{"formula": "manganese gallium nitride", "sg": "Pm-3m, no. 221", "case": "strained +1.8% in shear between [110] and [001]", "experimental value": "unstrained Mn3GaN (cubic, Pm-3m): ordered moment = 2.34 μB (for Mn, 4.2 K)", "xc": "DFT (PBE)", "density of states within about 0.2 eV of the Fermi level [states/eV per atom]": 0.716, "spin polarisation near the Fermi level [%]": -29.66, "largest spin moment on one atom [μB]": 1.038, "energy relative to the unstrained cell [meV/atom]": 1.251, "shear stress [GPa]": 2.069}
{"formula": "IrWO5", "sg": "Amm2, no. 38", "case": "uniaxially strained by +2% along [010], zero transverse strain", "xc": "r2SCAN meta-GGA", "density of states within about 0.2 eV of the Fermi level [states/eV per atom]": 0.230, "energy relative to the unstrained cell [meV/atom]": 6.840, "uniaxial stress, positive in tension [GPa]": 8.242}
{"formula": "HfZr2Ni3Al3", "sg": "Amm2, no. 38", "case": "under biaxial strain of +4.5% in the (001) plane", "xc": "DFT (PBEsol)", "density of states within about 0.2 eV of the Fermi level [states/eV per atom]": 0.579}
{"formula": "Sn4C3Ge", "sg": "R3m, no. 160", "xc": "rev-vdW-DF2", "density of states within about 0.2 eV of the Fermi level [states/eV per atom]": 0.202}
{"formula": "iron dibromide", "sg": "P42/mnm, no. 136", "experimental value": "FeBr2 (hexagonal, P-3m1): ordered moment = 4.4 μB (for Fe, neutron diffraction)", "xc": "AM05", "remark": "not the ground state", "density of states within about 0.2 eV of the Fermi level [states/eV per atom]": 1.336, "spin polarisation near the Fermi level [%]": -99.97, "largest spin moment on one atom [μB]": 3.534}
{"formula": "elemental antimony", "sg": "Pm-3m, no. 221", "case": "pressurized to 1.5 GPa", "xc": "r2SCAN meta-GGA", "density of states within about 0.2 eV of the Fermi level [states/eV per atom]": 0.463, "mean Fermi velocity [10⁵ m/s]": 16.27}
{"formula": "Pb2GeSi5", "sg": "Cm, no. 8", "case": "uniaxially strained by -3% along [010], zero transverse strain", "xc": "DFT (PBEsol)", "density of states within about 0.2 eV of the Fermi level [states/eV per atom]": 0.086, "energy relative to the unstrained cell [meV/atom]": 7.617, "uniaxial stress, positive in tension [GPa]": -3.328}
{"formula": "Pt2Ni2GeSi3", "sg": "P4mm, no. 99", "case": "under biaxial strain of +2% in the (001) plane", "xc": "r2SCAN meta-GGA", "density of states within about 0.2 eV of the Fermi level [states/eV per atom]": 0.263}
{"formula": "Ti3NbSi2Ge2", "sg": "Pmmm, no. 47", "case": "pressurized to 16 GPa", "xc": "DFT (PBE)", "density of states within about 0.2 eV of the Fermi level [states/eV per atom]": 0.572}
{"formula": "antiperovskite MgCo3C", "sg": "Pm-3m, no. 221", "xc": "SCAN", "remark": "doubtful", "density of states within about 0.2 eV of the Fermi level [states/eV per atom]": 1.172, "spin polarisation near the Fermi level [%]": -73.23}
{"formula": "W3Nb4", "sg": "R-3m", "xc": "DFT (PBEsol)", "density of states within about 0.2 eV of the Fermi level [states/eV per atom]": 0.974}
{"formula": "anti-CdI2-type tungsten hemicarbide", "case": "under biaxial strain of +1.6% in the (0001) plane", "xc": "WC", "density of states within about 0.2 eV of the Fermi level [states/eV per atom]": 0.452, "mean Fermi velocity [10⁵ m/s]": 6.953}
{"formula": "RuFe", "sg": "Pm-3m, no. 221", "xc": "DFT (PBE)", "density of states within about 0.2 eV of the Fermi level [states/eV per atom]": 1.397, "mean Fermi velocity [10⁵ m/s]": 3.677, "elastic constant C11 [GPa]": 278.2, "elastic constant C44 [GPa]": 152.3, "largest spin moment on one atom [μB]": 2.517}
{"formula": "TiRhAl", "sg": "P3m1", "xc": "DFT (PBE)", "density of states within about 0.2 eV of the Fermi level [states/eV per atom]": 0.949, "mean Fermi velocity [10⁵ m/s]": 2.287}
{"formula": "CoNi2Si6", "sg": "Immm, no. 71", "case": "under biaxial strain of -1.5% in the (001) plane", "xc": "DFT (PBEsol)", "density of states within about 0.2 eV of the Fermi level [states/eV per atom]": 0.139, "energy relative to the unstrained cell [meV/atom]": 6.219, "mean in-plane stress, positive in tension [GPa]": -5.423}
{"formula": "NbAlB4", "sg": "Pmmm, no. 47", "xc": "WC", "density of states within about 0.2 eV of the Fermi level [states/eV per atom]": 0.223}
{"formula": "PdAu3Sn", "sg": "P3m1", "xc": "SCAN", "density of states within about 0.2 eV of the Fermi level [states/eV per atom]": 0.402}
{"formula": "SiSn", "sg": "I-4m2, no. 119", "case": "pressurized to 3 GPa", "xc": "DFT (PBEsol)", "density of states within about 0.2 eV of the Fermi level [states/eV per atom]": 0.385, "mean Fermi velocity [10⁵ m/s]": 12.81}
{"formula": "SrCaTa2O6", "sg": "I-42m, no. 121", "case": "pressurized to 12 GPa", "xc": "DFT (PBEsol)", "density of states within about 0.2 eV of the Fermi level [states/eV per atom]": 0.265}
{"formula": "Ni6Al2BiSb", "sg": "Pmm2, no. 25", "xc": "DFT (PBEsol)", "density of states within about 0.2 eV of the Fermi level [states/eV per atom]": 0.544}
{"formula": "WReSe3Te", "sg": "P3m1, no. 156", "xc": "rev-vdW-DF2", "density of states within about 0.2 eV of the Fermi level [states/eV per atom]": 0.555}
{"formula": "rock salt zirconium(IV) carbide", "sg": "Fm-3m, no. 225", "xc": "WC", "density of states within about 0.2 eV of the Fermi level [states/eV per atom]": 0.152, "mean Fermi velocity [10⁵ m/s]": 5.631}
{"formula": "NbAu", "sg": "P4/nmm, no. 129", "xc": "rSCAN", "density of states within about 0.2 eV of the Fermi level [states/eV per atom]": 0.615}
{"formula": "Co2Ni2GeSi3", "sg": "Pm", "xc": "DFT (PBEsol)", "density of states within about 0.2 eV of the Fermi level [states/eV per atom]": 0.376}